Calculated properties

Q: What does rev-vdW-DF2 give for the band of the symmetric Hf-C stretch of CH bonded to two C and Hf (mixed with the skeletal bend at Hf bonded to five C and three O; one mode per cell) at the reacting site before the step O-Hf(C5H5)(OH)2* + H2O → O-Hf(OH)3* + CpH (earlier: HfCp(NMe2)3 binds at O-H and loses NMe2 as HNMe2, then H2O replaces the grafted group's NMe2 with OH, releasing HNMe2 (twice)) on α-cristobalite SiO2(101) surface with 4.9 single silanol groups per nm² (1.6 nm² surface cell)?
A: The mean length of the stretching bonds is 2.512 Å.